We ran HSE06 on CaBi2O6 (space group P-31m) and found that its theoretical band gap is 2.63 eV.